Computed values

α-cristobalite SiO2(101) with 4.9 single silanols per nm², band of the skeletal bend at C bonded to three C and Ru (the 3rd highest in wavenumber of 4 such; 2 modes per cell) at the reacting site after the step O-H* + Ru(EtCp)(dmpd) → O-Ru(dmpd)* + EtCpH (dmpd = 2,4-dimethylpentadienyl), 1.6 nm² cell; GGA-PBEsol (remark: not checked against measurements; the product may have lower forms); out-of-plane IR intensity per cell: 11 km/mol
Ta (elemental tantalum) (space group No. 229), Pd in solid solution; optB86b-vdW on r2SCAN geometries (remark: the same calculation in r2SCAN missed its lab check); activation energy for interstitial diffusion at equilibrium, referenced to the most stable site: 4.40 eV
V_O near an interface of Hf0.5Zr0.5O2/SiO2/Si(001), 0.6 Å into the amorphous SiO2 from interface 2, the first interface of SiO2 with Hf0.5Zr0.5O2, at a site bonded to 2 Si; HSE (remark: one site in one model; a metastable level; the carrier is trapped on other atoms nearby; not converged with the cell's size; this method missed its lab check); energy of the +2/+1 charge transition level above the valence-band maximum of silicon: 1.05 eV; trap depth below the Si conduction band, +2/+1 transition: 0.08 eV; ε(+2/+1) − E_VBM, a-SiO2: 4.57 eV; thermodynamic transition level (+2/+1), energy below the conduction band minimum of amorphous SiO2: 2.90 eV; ε(+2/+1) − E_VBM, a-Hf0.5Zr0.5O2: 4.15 eV; thermodynamic transition level (+2/+1), energy below the conduction band minimum of amorphous Hf0.5Zr0.5O2: 1.15 eV
gaseous WCl5(SMe2), name: pentachloro(dimethyl sulfide)tungsten; binary-encounter-Bethe (BEB) theory on G0W0 levels//ωB97X-D3(BJ) (remark: not checked against measurements); ionization rate constant Kiz for Maxwellian electrons at Te = 2 eV: 8.5e-16 m³/s; ionization rate constant Kiz for Maxwellian electrons at Te = 3 eV: 7.2e-15 m³/s; ionization rate constant Kiz for Maxwellian electrons at Te = 5 eV: 4.7e-14 m³/s; ionization rate constant Kiz for Maxwellian electrons at Te = 10 eV: 2.4e-13 m³/s
YF3(010) surface with one added formula unit of YF3, reaction Y* + 3 F* + SiCl4(g) → YF2Cl(g) + SiFCl3(g) at the added Y atom (originally bonded to 6 F), 1.66 nm^2 surface supercell; ωB97M-V//r2SCAN+rVV10 (remark: r2SCAN+rVV10 missed its lab check on which materials etch); ΔE_overall per atom removed: 2.89 eV
GeTe (germanium(II) telluride) (space group No. 160), polar rhombohedral structure, in compression along [2-1-10], other stresses relaxed; r²SCAN (remark: past the first instability in r2SCAN); lowest phonon frequency at 14% compressive strain (small-supercell wavevectors, translational modes excluded, negative if imaginary): -0.41 THz; lowest phonon frequency at 16% compressive strain (small-supercell wavevectors, translational modes excluded, negative if imaginary): -0.70 THz; lowest phonon frequency at 18% compressive strain (small-supercell wavevectors, translational modes excluded, negative if imaginary): -1.29 THz; lowest phonon frequency at 19% compressive strain (small-supercell wavevectors, translational modes excluded, negative if imaginary): -1.23 THz
HfB2 (hafnium diboride) (space group No. 191), vacancy-mediated migration of manganese, Hf sublattice, paired with V_Hf, rich limits at the elemental references or the onset of spontaneous vacancy formation, other compounds not considered; RPBE on r2SCAN geometries (remark: the same calculation in r2SCAN missed its lab check; may not be converged with the cell's size; diffusion in real samples may be far faster); Ea for diffusion, equilibrium cv, Hf-rich: 9.49 eV; Ea for diffusion, equilibrium cv, B-rich: 6.55 eV
layered hexagonal Zn0.67Mg0.33O, held flat, with Al substituted on 8.33% of cation sites and 4.17% of cation sites left vacant for charge compensation, zero pressure, one Zn26Mg16Al4O48 SQS; r2SCAN+rVV10 (remark: not checked against measurements); energy difference from the wurtzite phase, E − E_wurtzite: 3.9 meV per formula unit
bare anatase TiO2(101) slab, ordered monolayer of C6H6O (R-OH → RO* + H*, R = phenyl, H* on a surface anion); rev-vdW-DF2 (remark: not checked against measurements; a small difference, which magnifies errors); differential reaction energy per molecule from 2.58 to 3.45 molecules/nm² (negative = favorable): -1.4 eV; differential reaction energy per molecule from 3.45 to 5.17 molecules/nm² (negative = favorable): -0.6 eV
amorphous In-Ga-Zn oxide (In:Ga:Zn = 3:1:1), Zn atom (neighbours O at 1.89, 1.96 and 2.05 Å; H at 1.61 Å; nearest metal In at 2.93 Å; 1.61 Å from the defect) at interstitial H (charge -1; as H on metal; nearest metals Zn at 1.6 Å, In at 1.9 Å, In at 3.0 Å, In at 3.4 Å and In at 3.5 Å); r²SCAN (remark: not checked against measurements; a learned potential made the glass; usually not the lowest form at this charge; without the cell's charged background, about 0.2 eV higher per unit of positive charge; with the core hole its sign may differ); initial-state Zn 1s core-level binding energy shift relative to the Zn average in the defect-free film: 0.45 eV; Zn 1s BE shift (initial state only, same atom, defective minus pristine): 0.32 eV
gaseous Sc(OH)(OEt)2, name: diethoxo(hydroxo)scandium; binary-encounter-Bethe (BEB) theory on G0W0 levels//ωB97X-D3(BJ) (remark: not checked against measurements); total ionisation cross section σ_ion for 10 eV electrons: 0.0169 Å²; total ionisation cross section σ_ion for 12 eV electrons: 0.819 Å²; total ionisation cross section σ_ion for 15 eV electrons: 2.91 Å²; total ionisation cross section σ_ion for 20 eV electrons: 7.52 Å²; total ionisation cross section σ_ion for 30 eV electrons: 14.2 Å²; total ionisation cross section σ_ion for 50 eV electrons: 20.0 Å²
Cu (copper) (space group No. 225), Mn_Cu–Si_Cu defect pair, cell with 108 lattice sites, actual separation 4.40 Å, nominal site separation 4.37 Å, 2 mutual host neighbours; PBEsol on rescaled r2SCAN geometries (remark: the same calculation in r2SCAN missed its lab check on indium's pairs in Cu and Ag); binding energy (positive for attraction): 0.012 eV
monoclinic (P21/c) ZrO2 with Y on 6.25% of the cation sites and Cl on 3.12% of the anion sites, stress-free, one quasi-random Zr30Y2O62Cl2 cell; GGA-PBEsol (remark: not checked against measurements); smallest of the three pseudocubic lattice parameters: 5.153 Å; middle pseudocubic lattice parameter: 5.275 Å; longest pseudocubic lattice parameter: 5.282 Å
gallium zinc oxide (amorphous, 1 Ga per 1 Zn), O atom (bonded to 1 Ga and 2 Zn; 2.74 Å from the defect) at an O vacancy holding one H (charge +1; as H on metal; the missing O was bonded to 2 Ga and 1 Zn; nearest metals Ga at 1.6 Å, Ga at 2.0 Å, Zn at 2.5 Å, Zn at 3.1 Å and Zn at 3.3 Å); LAK on r2SCAN geometries (remark: such values missed their lab check; a learned potential made the glass); ¹⁷O quadrupolar coupling constant C_Q: 5.00 MHz
hexagonal gallium mononitride, indium–vacancy complex (In_Ga–V_Ga), charge 0, spin 3/2, about Cs symmetry, nucleus: In with 4 N at 2.06 to 2.15 Å, part of the defect, 3.22 Å from the atom with the most spin; r2SCAN on HSE06 geometries (remark: the isotropic part lacks core polarization); A_iso(¹¹⁵In): -31.4 MHz; b(¹¹⁵In) (A∥ = a + 2b): 0.79 MHz
4H-carborundum (space group No. 186), aluminum–vacancy complex (Al_Si–V_C), 4H polytype, charge state -2, point group Cs; r²SCAN; average distance between the defect Al atom and 3 neighboring C atoms: 2.067 Å; net integrated spin magnetization: 1 μB
bixbyite In2O3 (space group Ia-3), Ga on In's site next to a vacancy of In, on the In site with 6 O neighbours at a mean 2.18 Å and the In site with 6 O neighbours at a mean 2.19 Å, net spin 1 μB at charge -2 and 0 μB at charge -3, in a metastable form at charge -2; HISS + one-dimensional multiphonon theory with HSE06 coupling (remark: one charge is never the lowest (negative U); the host also self-traps holes; from an extrapolated curve; such values missed their lab check badly, and real capture can be far faster); hole-capture cross section of the -3 charge state at 300 K, direct multiphonon process: 1.7e-15 cm²
aqueous [CrI(H2O)5]²⁺ ion, octahedral quartet, three unpaired electrons; ωB97M-V/SMD//B3LYP-D4 with no outer waters; HOMO level: -9.338 eV; E(LUMO) (may correspond to a diffuse state): -1.231 eV; Gibbs energy of solvation in a continuum solvent: -970.0 kJ mol⁻¹; dipole moment (origin at the center of mass): 20.42 D
reaction MoO(acac)2(OH)* → MoO2(acac)2* + H* on Mo(321), acac: acetylacetonate; r2SCAN+rVV10//rev-vdW-DF2 (remark: this method puts whole depositions too far uphill); reaction energy at infinite separation of the adsorbed species: -0.25 eV
interstitial H near the interface of Al2O3 on cation-terminated In0.5Ga0.5As(001), 4.3 Å into the In0.5Ga0.5As from interface 1, the upper cation-terminated (001) face of In0.5Ga0.5As against Al2O3, bonded to 1 As at charge +1, bonded to 1 Ga at charge -1; HSE (remark: one site in one model; this method missed its lab check); isotropic As-75 hyperfine coupling constant of the atom with the largest spin density, charge state 0: 407.0 MHz
Ti-alloyed polar Pca2₁ HfO2 with Ti on 6.25% of cation sites, coherent with the (001) plane of the polar phase at 0% biaxial strain, in its own most stable orientation, one SQS supercell (Hf30Ti2O64); r2SCAN+rVV10; cell volume normalised by the number of cation sites: 32.82 Å^3; in-plane film stress, averaged over the two in-plane directions (tensile > 0): 0.0 GPa
B1 magnesium monoxide, substitutional lead on the magnesium site (Pb_Mg), spin-polarized, total moment 1 μB at charge state +1 and 0 μB at charge state 0; HSE (remark: such energies were too low in their lab check); Eem^vert (e⁻ capture, initial q = +1): 2.21 eV; vertical photoionization energy for electron emission from charge state 0: 4.60 eV; vertical transition energy for radiative hole capture, initial charge state 0: 1.94 eV; vertical photoionisation energy for hole release from charge state +1: 4.33 eV
β-gallium sesquioxide, sulfur–zinc complex (S_O–Zn_Ga), charge 0, spin 1/2, on the Ga site with 4 O at a mean 1.84 Å and the O site with 3 Ga at a mean 1.91 Å, about Cs symmetry, nucleus: O with 3 Ga at 1.84 to 1.94 Å, 3.08 Å from the atom with the most spin, mean of 2 alike; PBEsol on HSE06 geometries (remark: this charge is never the stable one); Fermi contact hyperfine coupling a_iso of ¹⁷O: -3.42 MHz; anisotropic ¹⁷O hyperfine coupling constant b (A∥ = a + 2b): -3.44 MHz; ¹⁷O nuclear quadrupole coupling e²Qq/h: 6.74 MHz; N↑ − N↓ in the atom's Voronoi cell: 0.022 electrons
C vacancy-H complex in the near-interface region of SiO2 on polar faces of 4H-SiC, in the 4H-SiC, 3.8 Å away from interface 1 with SiO2, Si face (0001); r²SCAN (remark: one site in one model; this method missed its lab check); d(Si-H), q = +1: 1.454 Å; ν̃_harm(Si-H), charge state +1: 2321 1/cm; anharmonic Si–H stretching frequency, charge state +1: 2230 1/cm; harmonic ν̃(Si–D) for defect charge +1: 1670 1/cm; anharmonic Si-deuterium stretching vibrational frequency in the +1 charge state: 1623 1/cm
ordered Sc0.125Al0.875N (space group No. 8), tungsten at an interstitial site (W_i), alloy with an ordered atomic arrangement; DD-RSH-CAM; nearest-neighbour distance dNN of W (neighbour: N), charge -2: 2.10 Å; nearest-neighbour distance dNN of W (neighbour: N), charge -3: 2.14 Å
amorphous Si3N4 with 4.3 NH2 and 4.3 NH per nm², etch step (*N)2(*NH)SiF + HF(g) + NH3(g) → (*N)(*NH)SiF2 + *NH + NH3(g) (HF breaking the Si-N back bond (to *N), with NH3 as the proton's relay), at the Si that starts bonded to F at 1.61, N at 1.70, N at 1.78 and N at 1.82 Å, whose 1.78 Å bond breaks, 1.16 nm² cell; HSE06-D3(BJ)//r2SCAN+rVV10 (remark: not checked against measurements; a better way to the gas may need less; its edge-sharing tetrahedra may be unusually reactive; one patch of a glass that a learned potential made; one site of one small amorphous model; other bonds change too; the surface is metastable, as it has a lower form); desorption energy of the gas-phase product: 0.25 eV
gaseous ZrCp2Me2, name: bis(cyclopentadienyl)dimethylzirconium; G0W0@ωB97X-D3(BJ)//ωB97X-D3(BJ) (remark: not checked against measurements); electron binding energy of occupied level 7, numbered downward from the highest with degenerate levels taken together: 13.2 eV; electron binding energy of occupied level 8, numbered downward from the highest with degenerate levels taken together: 13.2 eV; electron binding energy of occupied level 9, numbered downward from the highest with degenerate levels taken together: 13.7 eV; electron binding energy of occupied level 10, numbered downward from the highest with degenerate levels taken together: 13.8 eV; electron binding energy of occupied level 11, numbered downward from the highest with degenerate levels taken together: 17.6 eV; electron binding energy of occupied level 12, numbered downward from the highest with degenerate levels taken together: 18.1 eV
gaseous SiH2(CO), name: carbonyldihydridosilicon; binary-encounter-Bethe (BEB) theory on Hartree-Fock orbitals with an ωB97M-V threshold (remark: this method missed its lab check); peak total electron-impact ionisation cross-section: 6.87 Å²
Al_Si substitutional defect near the SiO2/Al0.25Ga0.75N interface, polar-face model, 5.7 Å into amorphous SiO2 from interface 2 (N face, (000-1), of Al0.25Ga0.75N), site bonded to 4 O; HISS (remark: one site in one model; shallow levels aren't counted; includes a wider rearrangement of the stack); equilibrium trap charge state with the Fermi level at Ev of Al0.25Ga0.75N: 2 e; thermodynamically stable charge state at EF = E_CBM in Al0.25Ga0.75N: -1 e
Ru(acac)2 adsorbed on Al-terminated RuAl(100) precovered with 13.6 O per nm², 1.61 nm² cell, acac: acetylacetonate; RPBE//rev-vdW-DF2 (remark: the same calculation in rev-vdW-DF2 missed its lab check on clean surfaces; the surface itself rearranges; the layer rearranges into a lower form than its reference; an adsorbed state may be short-lived; the layer has a lower arrangement that the search missed; the search may have missed a lower arrangement of the layer; may include a further rebuilding of the surface); formation energy referenced to solid Ru and gas-phase CH4, H2O and H2: 13.85 eV
Si–Si bond rupture in aqueous medium with HF as the etching species (silicon represented by the cluster Si(SiH3)(OH)2–SiH3), 1 M etchant, 4 more waters treated explicitly, associative channel; PBE0-D3(BJ)/SMD//B3LYP-D4 (remark: this method missed its lab check); Gibbs free energy barrier at 25 °C (largest rise from the reactants or any preceding minimum): 72.6 kJ mol⁻¹; lg(k/s⁻¹) per bond from Eyring theory at 25 °C and c(etchant) = 1 mol/L: 0.1
wurtzite ZnO (space group P63mc), Ir on Zn's site, charge +1, spin 1, about Cs symmetry, nucleus: O with 3 Zn at 1.96 to 2.04 Å and 1 Ir at 2.01 Å, 2.01 Å from the atom with the most spin, mean of 2 alike; HSE; principal component of A(¹⁷O) with the smallest absolute value: -6.99 MHz; ¹⁷O A-tensor eigenvalue of intermediate magnitude: -19.4 MHz; ¹⁷O HFC principal value Aii (greatest in magnitude): -29.6 MHz; core correction A1c to the ¹⁷O Fermi-contact hyperfine coupling: 8.77 MHz